| compound | symmetry | system | theory | remark | result |
|---|---|---|---|---|---|
| monoclinic In3Ga2PAs4 | Cm, No. 8 | (010) face, slab thickness = 4.2 Å | PBEsol | - | electron affinity 3.65 eV |
| VCr2AlB4 | Pmmm | Zr substituting for V, 1 in 4 | optB86b-vdW | doubtful: it includes the strain energy of another functional's geometry | substitution energy 0.81 eV |
| orthorhombic Sr2Au3Ga4Sb | C222, No. 21 | - | r2SCAN | - | density of states within about 0.4 eV of the Fermi level 0.361 states/eV per atom |
| orthorhombic Hf2Nb2CN2 | Imm2, No. 44 | neutral v(Nb) center (5-fold site), cell size N_atoms = 35 | r2SCAN | - | mean outward shift of the defect site's first shell of neighbours 0.090 Å; largest shift of a host atom 0.106 Å |
| monoclinic In5N2P3 | Cm, No. 8 | (010) face, slab thickness = 7.8 Å | r2SCAN | - | calculated smallest direct gap 1.125 eV |
| tetragonal Cs2AgAuCl6 | I4/mmm, No. 139 | (100) face, slab thickness = 7.2 Å | r2SCAN | - | surface energy 0.17 J/m² |
| trigonal Sn5S4Se6 | P3m1, No. 156 | neutral v(S) center (site 4 of 4), relative to the pure elements, supercell of 45 atoms | rVV10 | doubtful: it relaxed to a cell whose proportions differ from the given one's by over 8% | formation energy 1.08 eV |
| rhombohedral MgSc2MnO6 | R-3, No. 148 | (11-20) face, slab thickness = 10.5 Å | r2SCAN+rVV10 | - | net magnetic moment 0.30 μB per atom |
| tetragonal LaInO | P4/nmm, No. 129 | neutral H(i) center, cell size N_atoms = 24 | HSE06 | - | density of states within about 0.4 eV of the Fermi level 0.321 states/eV per atom |
| rhombohedral ZrTi2V2N5 | R-3m, No. 166 | C(N) center (next to 6 V), 1 in every 20 substituted | r2SCAN | - | lattice constant a 3.013 Å; lattice constant c 36.86 Å; mean distance from the doped site to its 6 nearest neighbours 2.038 Å; change in volume per atom 0.369 % |
| monoclinic In5Cl3I2 | C2/m, No. 12 | - | HSE03 | - | calculated smallest direct gap 1.811 eV |
| PuIr2 | Fd-3m | Sc substituting for Pu, 1 in 8 | rVV10 | - | density of states within about 0.4 eV of the Fermi level 2.087 states/eV per atom; spin polarisation near the Fermi level 70.04 %; net spin moment of the cell 33.78 μB; largest spin moment on one atom 4.891 μB |